At the r2SCAN+SOC level, the (100) Ag2InMg2 surface (P4/mbm) (3.8 Å thick film) (remark: doubtful) shows a density of states within about 0.2 eV of the Fermi level of 0.449 states/eV per atom.

According to DFT-LDA, ordered Rb0.5K0.5Cl (Fm-3m) has a hole mass (harmonic mean over directions) of 1.410 m_e.